First-principles data

* Ga6BiPO14 [R3m, No. 160]: DFT-PBE (remark: doubtful: the cell and its end members may not have kept one structure) alloy formation enthalpy from the R3m parent compounds Ga3PO7 and Ga3BiO7 22.17 meV per atom